[LDA on r2SCAN+rVV10 geometries] ferroelectric Pca2_1 Hf0.5Zr0.5O2(001) film sandwiched between Ti-terminated TiN(111) electrodes under short-circuit conditions, 8 cation planes thick, ordered alloy, rock-salt TiN strained to fit the film, abrupt single-domain model, polarization counted from cubic fluorite, with Al in place of the metal of the electrode's first plane at its top interface (remark: not checked against measurements; electrons in the film probably pin an interface's barrier): up-minus-down polarization difference in n-type SBH, averaged over both electrodes = 0.06 eV
[r2SCAN+rVV10] short-circuited Mo(110)/wurtzite Al0.67Sc0.33N(0001)/Mo(110) capacitor, 8 cation planes thick, ordered alloy with zigzag chains of the rarer cation, bcc Mo strained to fit the film, single domain, with Si in place of all the outermost cations at its top interface (remark: not checked against measurements; an interface reacted): up-minus-down polarization difference in n-type SBH, averaged over both electrodes = 0.45 eV, up-polarity energy with respect to down polarity = -0.30 J/m2, top-electrode bias that makes the up and down polarization states degenerate, to first order = 0.14 V
[LDA on r2SCAN+rVV10 geometries] ferroelectric Pca2_1 Hf0.5Zr0.5O2(001) film sandwiched between Ta-terminated TaN(111) electrodes under short-circuit conditions, 8 cation planes thick, ordered alloy, rock-salt TaN strained to fit the film, abrupt single-domain model, polarization counted from cubic fluorite, with 1/2 O removed for each outermost cation at its top interface (remark: not checked against measurements; an electrode reconstructed): up-minus-down polarization difference in n-type SBH, averaged over both electrodes = -0.68 eV, up-polarity energy with respect to down polarity = 0.05 J/m2
[r2SCAN+rVV10] ferroelectric Pca2_1 Hf0.5Zr0.5O2(001) film sandwiched between O-terminated RuO2(100) electrodes under short-circuit conditions, 8 cation planes thick, ordered alloy, rutile RuO2 strained to fit the film, abrupt single-domain model, polarization counted from cubic fluorite, with 1/2 O removed and 1/2 N added for each outermost cation at its top interface (remark: not checked against measurements; an electrode reconstructed; sensitive to spin): up-minus-down polarization difference in n-type SBH, averaged over both electrodes = 0.43 eV
[RPBE on r2SCAN+rVV10 geometries] shorted thin-film capacitor of wurtzite-structured Al0.67Sc0.33N(0001) with Ti-terminated TiN(111) as top and bottom electrodes, 8 cation planes thick, ordered alloy with zigzag chains of the rarer cation, rock-salt TiN strained to fit the film, abrupt single-domain model, with Sc in place of all the outermost cations at its top interface (remark: not checked against measurements; the electrode is strained by up to 5.6%; carriers spilled into the film in r2SCAN+rVV10, so barriers and fields reflect a pinned band edge, not the interface): up-minus-down polarization difference in n-type SBH, averaged over both electrodes = 0.30 eV
[PBEsol on r2SCAN+rVV10 geometries] a shorted capacitor of wurtzite Al0.67Sc0.33N (0001) between Pt(111) electrodes, 8 cation planes thick, ordered alloy with zigzag chains of the rarer cation, fcc Pt strained to fit the film, abrupt single-domain model, with W in place of the metal of the electrode's first plane at its top interface (remark: not checked against measurements; an electrode reconstructed): up-minus-down polarization difference in n-type SBH, averaged over both electrodes = 0.15 eV, up-polarity energy with respect to down polarity = 2.20 J/m2
[r2SCAN+rVV10] ferroelectric orthorhombic (Pca2_1) Hf0.5Zr0.5O2(111) sandwiched between short-circuited Pt(111) electrodes, 6 cation planes thick, ordered alloy, fcc Pt strained to fit the film, abrupt single-domain model, polarization counted from cubic fluorite, with Nb in place of all the outermost cations and 1/2 O added for each outermost cation at its top interface (remark: not checked against measurements; an electrode reconstructed; rough, as the potential in the film isn't linear): up-minus-down polarization difference in n-type SBH, averaged over both electrodes = 0.06 eV
[PBEsol on r2SCAN+rVV10 geometries] short-circuited Mo(110)/Pca2_1-Hf0.5Zr0.5O2(001)/Mo(110) heterostructure, 8 cation planes thick, ordered alloy, bcc Mo strained to fit the film, abrupt single-domain model, polarization counted from cubic fluorite, with W in place of all the outermost cations and 1 O added for each outermost cation at its top interface (remark: not checked against measurements): up-minus-down polarization difference in n-type SBH, averaged over both electrodes = -0.33 eV
[r2SCAN+rVV10] short-circuited Ru(0001)/Pca2_1-ZrO2(111)/Ru(0001) heterostructure, 6 cation planes thick, hcp Ru strained to fit the film, abrupt single-domain model, polarization counted from cubic fluorite, with 1/2 H added for each outermost cation at its top interface (remark: not checked against measurements): up-minus-down polarization difference in n-type SBH, averaged over both electrodes = -0.12 eV, up-polarity energy with respect to down polarity = -0.18 J/m2, top-electrode bias that makes the up and down polarization states degenerate, to first order = 0.26 V
[LDA on r2SCAN+rVV10 geometries] ferroelectric Pca2_1 HfO2(001) film sandwiched between Ti-terminated TiN(111) electrodes under short-circuit conditions, 8 cation planes thick, rock-salt TiN strained to fit the film, abrupt single-domain model, polarization counted from cubic fluorite, with 1 O added for each outermost cation at its top interface (remark: not checked against measurements): up-minus-down polarization difference in n-type SBH, averaged over both electrodes = -0.39 eV, up-polarity energy with respect to down polarity = -0.49 J/m2
[RPBE on r2SCAN+rVV10 geometries] a shorted capacitor of wurtzite AlN (0001) between Pt(111) electrodes, 8 cation planes thick, fcc Pt strained to fit the film, abrupt single-domain model, with 1/3 N added for each outermost cation at its top interface (remark: not checked against measurements; an electrode reconstructed): up-minus-down polarization difference in n-type SBH, averaged over both electrodes = 0.19 eV, up-polarity energy with respect to down polarity = 0.10 J/m2
[RPBE on r2SCAN+rVV10 geometries] short-circuited Ru/wz-Al0.67Sc0.33N/Ru heterostructure with all layers (0001)-oriented, 8 cation planes thick, ordered alloy with zigzag chains of the rarer cation, hcp Ru strained to fit the film, abrupt single-domain model, with 1/3 N removed for each outermost cation at its top interface (remark: not checked against measurements): up-minus-down polarization difference in n-type SBH, averaged over both electrodes = -0.41 eV, up-polarity energy with respect to down polarity = 0.49 J/m2